According to ωB97M-V//ωB97X-D3(BJ), the dissociation of gaseous COS⁺ into CO and S⁺ (remark: not checked against measurements) has a 0 K dissociation energy of 2.51 eV. At the r2SCAN level, a Ga dangling bond (backed by three N) near the interface of SiO2 on the polar faces of GaN (0.7 Å into the GaN from interface 1, the Ga face, (0001), of GaN against SiO2, total charge 0, reaction: Ga-H + HF → Ga-F + H2) (remark: one path at one site in one model; the H2 is bound to the site; an end point may not be fully relaxed; more than one step, with one saddle converged; the path dips below its end; only H's modes are counted, with one too many at the saddle; not checked against measurements) shows a vibrational zero-point term in the forward activation barrier for ¹H of -0.021 eV, a zero-point energy of the transition state minus that of the reactant state, with deuterium of -0.015 eV, a zero-point energy correction to the reverse barrier for hydrogen of 0.057 eV, a zero-point energy correction to the reverse barrier for deuterium of 0.040 eV, a zero-point energy of the products minus that of the reactants, with hydrogen of -0.078 eV and a change in reaction energy due to zero-point energy, deuterated of -0.055 eV. At the HSE06 (partly with r2SCAN force constants) + T-matrix and Boltzmann transport level, a Sb_{Al} center in zinc-blende AlAs (space group F-43m, no. 216) (defects of charge +2 at 1 × 10²⁰ cm⁻³, no scattering by free electrons or holes) (remark: the same calculation in r2SCAN missed its lab check on dopants that give free carriers; the defect's scattering is probably a little low; from a small supercell, whose images affect the defect strongly) shows a lattice thermal conductivity at 300 K with defect scattering from force-constant changes only of 65.4 W/m-K. According to rev-vdW-DF2, CH2 on S's site in free-standing monolayer 2H-MoS2 has a lowest-energy charge state for a mid-gap Fermi level of 0.00 e.